{"formula": "orthorhombic MoWO₆", "sg": "Cmm2, #35", "xc": "PET-MAD-S 1.6 (machine-learned potential)", "remark": "doubtful: the cell and its end members may not have kept one structure", "ΔH_mix relative to WO₃ (P4̄21m) and MoO₃ (P4̄21m) [meV per atom]": 6.266}